Computed values

Within r²SCAN+SOC, Pt3Pd13 [Amm2] is found to have a density of states within about 0.4 eV of the Fermi energy of 1.550 states/eV per atom.
Within r²SCAN, Hg_In (site 1 of 3) in La2RhIn8 [Cmmm] (1-in-24 replacement) is found to have a length of lattice vector a of 6.661 Å, a cell parameter along the b axis of 6.691 Å, a length of lattice vector c of 12.42 Å, an average distance from the impurity site to the 12 nearest atoms of 3.367 Å and a relative change in volume per atom of -0.143 %.